Calculated properties

We ran HSE06 on a Ge dangling bond back-bonded to three Ge atoms near the GeO2/Ge(001) interface (1.5 Å into the Ge from interface 2, total charge -1, reaction: Ge-H → H in one of that atom's back bonds) (remark: one path at one site in one model; not checked against measurements) and found that its energy of the transition state relative to the neutral passivated site alone and an electron at the conduction edge of Ge is 1.38 eV and its energy of the final state relative to the neutral passivated site alone and an electron at the conduction edge of Ge is 1.04 eV.